Calculated properties

Q: What does r2SCAN give for CrNi14Si (Pmmm)?
A: The shear modulus is 97 GPa and the Young's modulus is 252 GPa.

Task: estimate the r2SCAN result for PdGeTeO6 (P312, trigonal).
Answer: density 6.50 g/cm³, energy above competing phases 30 meV/atom and cohesive energy 4.15 eV/atom

Q: What does r2SCAN give for LaFeOsSi2 (I-4m2, tetragonal) (NM calculation)?
A: The formation energy is -0.57 eV per atom.

Q: What does r²SCAN+rVV10 give for TeS (P3221, trigonal)?
A: The net magnetic moment is 0.00 μB per atom.

Task: estimate the r2SCAN result for La2MgO4 (Cmce, orthorhombic).
Answer: density 6.32 g/cm³, energy above competing phases 35 meV/atom and cohesive energy 6.44 eV/atom

Q: What does a fit to the RPA's screening (on r²SCAN's bands) give for TlF3 (Pnma, orthorhombic)?
A: The inverse range of the screening is 1.38 Å⁻¹.

Q: What does r²SCAN, against HSE06's band edges give for the point defect Ag_i in rock salt CaO (Fm-3m, cubic)?
A: The defect's donor level, below the conduction-band bottom is 0.65 eV and the defect's deepest level, from the nearer band edge is 0.65 eV.

Q: What does r2SCAN give for WReAlSi3 (Amm2)?
A: The formation energy is -0.38 eV per atom.

Q: What does PBEsol give for the (120) surface plane of Nb12Si11B (Amm2, orthorhombic)?
A: The surface energy is 1.95 J/m².

Task: estimate the r²SCAN+rVV10 result for Li3Rh4AgCd4Sn4 (P-43m).
Answer: shear modulus 24 GPa and Young's modulus 67 GPa

Task: estimate the r²SCAN+rVV10 result for Hg4Zn3BeSe8 (C2, monoclinic).
Answer: binding energy of a hydrogen-like donor 4.1 meV, orbital radius of a hydrogen-like donor 112.0 Å and static permittivity that screens a point charge 15.6

Task: estimate the r²SCAN+rVV10 result for W3Te3Se (R-3, rhombohedral).
Answer: volume 24.9 Å³ per atom

Q: What does r²SCAN+rVV10 give for TcAs2 (Im-3m, cubic)?
A: The net magnetic moment is 0.00 μB per atom.

Task: estimate the r2SCAN result for RbY18Au38 (P4/mmm, tetragonal).
Answer: net magnetic moment 0.00 μB per atom

Task: estimate the HSE06 with spin-orbit coupling where it matters, averaged at 300 K, over all directions result for CuGa3P2S2 (Pmc21, orthorhombic) (carriers: holes).
Answer: mean hole mass in HSE06 0.92 mₑ

Q: What does r²SCAN with spin-orbit coupling, by independent particles and with the shift to G0W0's gap, at 589 nm give for CaBi2MgCdI2Br10 (C2, monoclinic) (gap: G0W0, wavelength: 589, thickness: 500)?
A: The refractive index at 589 nm, if that lies below the direct gap with spin-orbit coupling is 2.17 and the birefringence at 589 nm, if that lies below the direct gap with spin-orbit coupling is 0.155.

Task: estimate the r2SCAN result for Mg2Pt4Si (P4/mmm, tetragonal).
Answer: formation energy -0.80 eV per atom

Task: estimate the PBEsol result for CsRaBiTeO6 (P42/mmc).
Answer: shear modulus 65 GPa and Young's modulus 165 GPa

Task: estimate the r2SCAN result for V4AuC3 (P63/mmc, hexagonal).
Answer: net magnetic moment 0.00 μB per atom

Q: What does r2SCAN give for the (001) surface plane of KIn3Cr2V2Cl12 (C2, monoclinic)?
A: The ionization potential is 4.85 eV.

Task: estimate the r2SCAN result for the (221) surface plane of WRu2Os (Cmcm, orthorhombic).
Answer: surface energy 3.18 J/m²

Q: What does r2SCAN give for the (001) surface plane of BaMgSb (P4/nmm, tetragonal)?
A: The surface energy is 0.40 J/m².

Q: What does HSE06 give for Ca10O(AsO4)6 (P-6)?
A: The calculated least direct gap is 3.86 eV and the calculated band gap with spin-orbit coupling is 3.86 eV.

Q: What does HSE06 give for Sr2GeN2 (P42/mbc, tetragonal)?
A: The calculated band gap is 0.33 eV.

Q: What does r²SCAN+rVV10 give for the (210) surface of ZnGa2SnN4 (Pmn21)?
A: The surface energy is 1.90 J/m².

Task: estimate the r2SCAN result for Y5HfAl3Si6 (Imm2).
Answer: formation energy -0.75 eV per atom

Task: estimate the r²SCAN+rVV10 result for Rb4AsCl3 (P21, monoclinic).
Answer: bulk modulus 17 GPa

Task: estimate the HSE06 result for AgCuZnSiS4 (Pc, monoclinic).
Answer: volume 19.7 Å³ per atom

Q: What does r2SCAN give for Pd5Zn21 (Fmm2, orthorhombic)?
A: The density is 8.60 g/cm³, the energy above competing phases is -6 meV/atom, the cohesive energy is 2.29 eV/atom and the states at Fermi level is 0.16 per eV per atom.

Q: What does r2SCAN give for Mn2Co2GeSi (P1, triclinic)?
A: The formation energy is -0.37 eV per atom.

Q: What does r2SCAN give for AlZr3Ti5WO20 (P1, triclinic)?
A: The net magnetic moment is 0.00 μB per atom.

Q: What does HSE06 give for LiSr2Mg2GaN4 (P21/m, monoclinic)?
A: The calculated band gap is 2.99 eV.